Cd3Sc2SiO8 (Cm) (on the lattice of Cd3Ga2SiO8) was studied in DFT (LDA), where its calculated band gap equals 1.3 eV. Cd1 Cl1 Ge1 P1 (P3m1, No. 156) was studied in rev-vdW-DF2, where its ΔHf equals 0.0 eV atom⁻¹.